Calculated properties

CoCdOS (space group P4/nmm, no. 129) by CHGNet 0.3.0 (machine-learned potential) (remark: without LO-TO splitting) => highest zone-center phonon 366 cm⁻¹
LiH₃N₃C₃Se₃Cl (space group R3m, no. 160) by B3LYP => calculated smallest direct gap 2.739 eV
Ag₅Ti₂ (space group R3̄m, no. 166), under an applied pressure of 3 GPa by PBEsol => density of states within about 0.2 eV of the Fermi level 0.581 states/eV per atom
TaCrAl6 (space group P4/mmm) by TM => formation energy -0.24 eV per atom
Pd₅Re₃ (space group Cmmm, no. 65) by HSE06 (remark: doubtful: it includes the strain energy of another functional's geometry) => formation energy 0.23 eV per atom
InSc₂Se (space group R3m, no. 160) by PBEsol => volume 21.8 Å³ per atom
RhCdTe (space group F4̄3m, no. 216) by SevenNet-l3i5 (machine-learned potential) => lowest optical phonon at the zone centre (negative if imaginary) 109.5 cm⁻¹
HgZn4S3Se2 (space group Imm2), +2.4% biaxial strain in the (100) plane by Stillinger-Weber (force field) => volume 22.6 Å³ per atom
SnZrS₄ (space group Imm2, no. 44), at the lattice parameters of ZrSnSe₄ by r2SCAN+rVV10 => mean distance to the nearest neighbour 2.422 Å, mean distance from the S site to its first shell of neighbours 2.612 Å
ZnCa₂SO₆ (space group R3̄, no. 148) by HSE06 => volume 10.1 Å³ per atom
Cr₃Cu₂SbS₈ (space group R3̄m, no. 166) by PBEsol => magnetic moment 0.56 μB per atom
MoScN₂ (space group Pmm2, no. 25) by PBEsol => density of states within about 0.2 eV of the Fermi level 0.683 states/eV per atom, mean Fermi velocity 2.207 10⁵ m/s
PICl₆ (space group P4̄2₁m, no. 113), under an applied pressure of 2 GPa by HSE06+D3 => volume 27.8 Å³ per atom
K₂CaSe₂ (space group P3̄m1, no. 164), +1.6% (101̄0) biaxial strain by RS-DDH => calculated band gap 3.38 eV
Cd₃BeSe₂Te₂ (space group Pmm2, no. 25) by SevenNet-l3i5 (machine-learned potential) => bulk modulus 42 GPa
AlIn₄N₃P₂ (space group Cm, no. 8) by HSE06 => density of states within about 0.2 eV of the Fermi level 0.020 states/eV per atom
AlIn₃As₂Sb₂ (space group P4̄m2, no. 115) by HSE06 => calculated band gap 0.56 eV
Cd₂Ca₆N (space group Fm3̄m, no. 225), (111) biaxial strain, ε∥ = +1%, ε⊥ = 0 by HSE06 => density of states within about 0.2 eV of the Fermi level 0.576 states/eV per atom, energy relative to the unstrained cell 1.369 meV/atom, mean in-plane stress, positive in tension 0.741 GPa
TiWMoCo (space group Imm2) by PET-OMat-S (machine-learned potential) => shear modulus (Hill average) 67.15 GPa, Young's modulus (Hill average) 181.4 GPa, Poisson's ratio (Hill average) 0.351, longitudinal speed of sound in a polycrystal 5.186 km/s, transverse speed of sound in a polycrystal 2.486 km/s, elastic Debye temperature 339.2 K
Sr2SiGeH12 (space group R-3m) by HSE06 => calculated band gap 2.08 eV
Au2CdGeSe3Te (space group Cm) by MACE-MPA-0 (machine-learned potential) => volume 28.4 Å³ per atom
BaSiN₂ (space group I4̄2d, no. 122) by MACE-MPA-0 (machine-learned potential) => formation energy -1.07 eV per atom
ScAgMgSe₃ (space group Cm, no. 8) by PBEsol => bulk modulus 52 GPa
TaLiO₂ (space group P3m1, no. 156), P3m1 configuration, 25% heteroatomic pairs by r2SCAN => calculated band gap 0.00 eV
SnHg₃S₄ (space group Pm3̄m, no. 221) by LDA => Poisson's ratio (Hill average) 0.346, longitudinal speed of sound in a polycrystal 4.029 km/s, transverse speed of sound in a polycrystal 1.957 km/s, elastic Debye temperature 240.4 K
BaHSeI (space group P6₃mc, no. 186) by SevenNet-0 (machine-learned potential) => volume 37.2 Å³ per atom
ScLaO (space group P4/nmm, no. 129), at the lattice parameters of LaAlO by TM => density of states within about 0.2 eV of the Fermi level 1.181 states/eV per atom
NiRu₃ (space group Pmm2, no. 25), +0.75% (001) biaxial strain by r2SCAN => lattice constant a 2.715 Å, lattice constant b 4.212 Å, lattice constant c 4.551 Å, density 11.55 g/cm³, mean distance to the nearest neighbour 2.588 Å, shortest distance from Ni to its first shell of neighbours 2.576 Å
GaAuK₂F₆ (space group C2/m, no. 12) by PBEsol => volume 18.6 Å³ per atom
HfZrAl₄O₁₀ (space group Amm2, no. 38) by LDA (remark: doubtful) => electron effective mass 1.60 electron masses
Ag₇Zn (space group Fm3̄m, no. 225) by GFN1-xTB (tight binding) => shear modulus (Hill average) 13.58 GPa, Young's modulus (Hill average) 38.82 GPa, elastic constant C11 104.8 GPa, elastic constant C12 85.77 GPa, elastic constant C44 17.25 GPa, Poisson's ratio (Hill average) 0.430
Al₃Co₈Mg₄Si (space group Pm3̄m, no. 221) by SevenNet-l3i5 (machine-learned potential) => shear modulus (Hill average) 66.08 GPa, Young's modulus (Hill average) 173.1 GPa, elastic constant C11 217.4 GPa, elastic constant C12 118.9 GPa, elastic constant C44 80.46 GPa, Poisson's ratio (Hill average) 0.310